Simulation summary

C10H10O12Zn2 (space group P21/c, #14) was studied in r2SCAN+rVV10, where its volume equals 9.9 Å³ per atom.